Computed values

formula & space group & system & theory & WF [eV] \\
\hline
Hf$_{2}$GaN & P6$_{3}$/mmc & (10$\bar{1}$2) facet & r2SCAN meta-GGA & 3.6 \\
CaAg$_{2}$Bi$_{2}$ & P4/nmm & (112) facet & r2SCAN+rVV10 & 4.2 \\
Pt$_{3}$Si & Pnma & (010) facet & r2SCAN meta-GGA & 5.2 \\
ThFe$_{2}$SiC & Cmcm & (110) facet, treated as non-magnetic & GGA-PBEsol & 2.9 \\
Y$_{3}$Pt$_{2}$Ga$_{9}$ & Immm & (130) facet & r2SCAN meta-GGA & 4.1 \\
LaIn$_{4}$ & Imma & (103) facet & r2SCAN meta-GGA & 3.9 \\
Mn$_{5}$Co$_{6}$Ge & Immm & (100) facet & r2SCAN meta-GGA & 4.4 \\
CaAu$_{2}$Si & Cmcm & (131) facet & r2SCAN meta-GGA & 4.0 \\
Mn$_{2}$FeGe$_{3}$ & Cmmm & (001) facet & r2SCAN meta-GGA & 4.9 \\
LaPt$_{2}$B & P6$_{2}$22 & (0001) facet & r2SCAN meta-GGA & 3.5 \\
Sn$_{3}$Sb$_{4}$ & R$\bar{3}$m & (01$\bar{1}$5) facet & RPBE & 4.1 \\
ThIr$_{2}$Si$_{2}$ & P4/nmm & (103) facet & r2SCAN meta-GGA & 4.1 \\
Hf2CdBi2 & I4/mmm & (001) surface & r2SCAN meta-GGA & 4.1 \\
B2 HfPd & - & (110) facet & DFT-LDA & 4.1 \\
Nb$_{5}$GaSn$_{2}$ & I4/mcm & (210) facet & r2SCAN+rVV10 & 4.0 \\
RhGeTe$_{4}$ & C2/m & (100) facet & r2SCAN+rVV10 & 5.1 \\